Simulation summary

r2SCAN+rVV10 run on GeO (Pnma, no. 62) finished: modulus of elasticity in shear = 26 GPa, elastic modulus (E) = 62 GPa
r2SCAN run on GePdY (Pmmn, no. 59) finished: E_form = -1.1 eV atom⁻¹